{"formula": "hafnium nitride", "sg": "No. 225", "case": "unsupported 1.12-nm-thick nanosheet with (110) faces, made, 7 atomic layers thick, [001] transport direction, T = 300 K", "xc": "RPBE on rescaled r²SCAN geometries", "remark": "not checked against measurements", "ballistic Landauer conductance per width [G₀/nm]": 11.3, "G_ballistic/A [×10¹⁵ S/m²]": 0.775, "(G_bal/A)/(G_bal/A)_bulk": 0.744, "σ/σ_bulk in the constant relaxation time approximation with τ = τ_bulk": 0.540, "G↑/(G↑ + G↓) in the ballistic limit (↑ = majority spin) [%]": 50}